Q: What does rev-vdW-DF2 give for SiN on the (211) surface of iridium?
A: The net charge of the adsorbed species by Bader analysis is 0.31 e, the ΔΦ (after minus before adsorption) at one adsorbate per 1.09 nm² is -0.05 eV and the highest adsorbate normal-mode frequency (harmonic approximation) is 658 cm⁻¹.

Q: What does r2SCAN+rVV10 give for GaEt3 adsorbed on amorphous SiO2 with 4.1 OH per nm² (adsorbed as the whole molecule, 0.69 per square nanometre) (remark: one small patch, and a learned potential made the glass; the surface is metastable, as it has a lower form)?
A: The net charge of the adsorbed species by Bader partitioning is -0.01 e and the ΔE_vac on adsorption is 0.38 eV.

Task: estimate the rev-vdW-DF2 result for CH3CH2CH on the (10-15) surface of ruthenium.
Answer: net charge of the adsorbed species by Bader analysis -0.33 e, ΔΦ (after minus before adsorption) at one adsorbate per 1.35 nm² -0.20 eV and highest adsorbate normal-mode frequency (harmonic approximation) 3007 cm⁻¹

Task: estimate the rev-vdW-DF2 result for NH3 adsorbed on Mo(321) precovered with 7.2 F per nm² (1.11 nm² cell).
Answer: net charge of the adsorbed species by Bader analysis 0.11 e, adsorbate-induced work function change -0.61 eV and highest adsorbate normal-mode frequency (harmonic approximation) 3416 cm⁻¹

Q: What does rev-vdW-DF2 give for Rh(CH3C(O)CHC(CH2)O)(C2H4)2 adsorbed on Rh(211)?
A: The net charge of the adsorbed species by Bader analysis is -0.74 e, the ΔΦ (after minus before adsorption) at one adsorbate per 1.78 nm² is -0.52 eV and the highest adsorbate normal-mode frequency (harmonic approximation) is 3087 cm⁻¹.

Q: What does r2SCAN+rVV10 give for SiH3(NEt2) adsorbed on hydroxylated monoclinic HfO2(-111), with 2.3 terminal OH and 2.3 bridging OH per nm² (adsorbed as the whole molecule, 0.76 per square nanometre)?
A: The net charge of the adsorbed species by Bader partitioning is 0.28 e and the ΔE_vac on adsorption is -0.25 eV.

Task: estimate the r2SCAN+rVV10 result for BMe3 adsorbed on bare Si(100), with buckled dimers (p(2×2)) (adsorbed as the whole molecule, 0.85 per square nanometre) (remark: at best metastable, as a reacted form is lower in r2SCAN+rVV10).
Answer: net charge of the adsorbed species by Bader partitioning -0.29 e and ΔE_vac on adsorption 0.33 eV